First-principles data

* Cs2RbTaO8 (I-42m), N substituting for O (7-fold site), 1 in 16: r2SCAN+D3(BJ)-ATM (remark: doubtful: it includes the strain energy of another functional's geometry) substitution energy 2.70 eV
* Si4C3Ge (I-42m, tetragonal), P on the Si site, 1 in 16: PBE substitution energy 0.93 eV
* GaInSeTe (P3m1, trigonal), As on the Se site (next to 3 In), 1 in 8: LDA (remark: doubtful: it includes the strain energy of another functional's geometry) substitution energy 1.38 eV
* CdMgS2 (R3m, rhombohedral), Br on the S site (next to 1 Cd and 3 Mg), 1 in 14: PBE+D3(BJ) (remark: doubtful: it includes the strain energy of another functional's geometry) substitution energy 1.50 eV
* Sb2Se2Te (R3m, rhombohedral), Bi on the Te site, 1 in 7: PET-MAD-S 1.6 (machine-learned potential) (remark: doubtful: it includes the strain energy of another functional's geometry) substitution energy 0.43 eV
* GeBi2Sb2Te7 (P3m1, trigonal), I on the Te site (site 5 of 7), 1 in 21: rev-vdW-DF2 (remark: doubtful) substitution energy -0.09 eV
* Ru2ThGe2 (I4/mmm, tetragonal), Si on the Ge site, 1 in 10: SevenNet-0 (machine-learned potential) substitution energy -0.62 eV
* InGaSSe (R3m), I substituting for Se, 1 in 7: PBE+D3(BJ) substitution energy 1.28 eV
* BiRh2 (Fm-3m, cubic), Ge on the Bi site, 1 in 8: r2SCAN substitution energy -1.31 eV
* Ge3Si (R-3m), B substituting for Si, 1 in 8: PBE substitution energy 0.97 eV
* GeSiO4 (Cmmm, orthorhombic), In on the Si site, 1 in 4: PBEsol (remark: doubtful) substitution energy 6.01 eV
* Sn2In3Ag3 (P3m1, trigonal), Zn on the In site (next to 9 In and 3 Sn), 1 in 12: PBE (remark: doubtful: it includes the strain energy of another functional's geometry) substitution energy 0.35 eV
* TiHf3C4 (Pm-3m, cubic), B on the C site (next to 4 Hf and 2 Ti), 1 in 16: PET-MAD-S 1.6 (machine-learned potential) substitution energy 1.32 eV
* Mg17La2 (P63/mmc), Cd substituting for Mg (12-fold site), 1 in 34: PBE substitution energy -0.39 eV
* SnZnAu2Te4 (I-42m, tetragonal), Al on the Sn site, 1 in 4: PBEsol substitution energy -0.68 eV
* GaAlP2 (P-4m2), Hg substituting for Ga, 1 in 8: PBE (remark: doubtful) substitution energy 1.96 eV
* MoWSe4 (P-6m2, hexagonal), Nb on the Mo site, under -1.2% of biaxial strain in the (0001) plane, 1 in 4: PET-OMat-S+D3(BJ) (machine-learned potential) substitution energy -0.47 eV
* Zn6S5Se (P3m1, trigonal), As on the S site (site 5 of 5), 1 in 20: LDA (remark: doubtful: it includes the strain energy of another functional's geometry) substitution energy 2.71 eV
* ThCr2Si2-type Rh2BaAs2, P on the As site, 1 in 10: MACE-MPA-0 (machine-learned potential) substitution energy -0.42 eV
* Ga3Al3As2Sb4 (P1), Cd substituting for Al (next to 2 As and 2 Sb), 1 in 6: vdW-DF (remark: doubtful: it includes the strain energy of another functional's geometry) substitution energy 1.04 eV
* trigonal Cr2NaK3O8, Rb on the K site (14-fold site), 1 in 6: PBE substitution energy 0.08 eV
* TiSi2 (C2/c, monoclinic), In on the Si site (12-fold site), 1 in 20: PBE (remark: doubtful: it includes the strain energy of another functional's geometry) substitution energy 1.55 eV
* GaB2N3 (Imm2, orthorhombic), O on the N site (3-fold site), 1 in 15: MACE-MPA-0 (machine-learned potential) substitution energy -1.45 eV
* SnCu2CaSe4 (I-4, tetragonal), Ni on the Cu site (site 1 of 2), 1 in 8: PW91 (remark: doubtful: it includes the strain energy of another functional's geometry) substitution energy 0.54 eV
* Al2CS (P3m1, trigonal), Ga on the Al site (4-fold site), 1 in 18: PBEsol substitution energy 0.85 eV
* SiSSe, As substituting for Se in a sheet, 1 in 12: LDA (remark: doubtful) substitution energy 1.79 eV
* Cu3Au-type Pt3Cd, In on the Cd site, 1 in 8: PBE (remark: doubtful: it includes the strain energy of another functional's geometry) substitution energy -0.80 eV
* WSiGe (Pmmn), As substituting for Ge, 1 in 8: PBE substitution energy 0.39 eV
* InPdLi2 (F-43m, cubic), Pb on the In site, 1 in 8: PW91 (remark: doubtful: it includes the strain energy of another functional's geometry) substitution energy 0.20 eV
* stannite SnCdCu2S4 (I-42m, tetragonal), N on the S site, 1 in 16: PET-OMAD-S (machine-learned potential) substitution energy 2.09 eV
* CuPt-ordered GaInAs2, Sn on the Ga site, 1 in 7: r2SCAN substitution energy 1.19 eV
* GaIn2Sc2N5 (Cm, monoclinic), C on the N site (site 4 of 5), 1 in 15: PW91 (remark: doubtful: it includes the strain energy of another functional's geometry) substitution energy 3.43 eV